Calculated properties

[RPA@r2SCAN] Li3RhH6 (C2/m): E_form = -0.38 eV per atom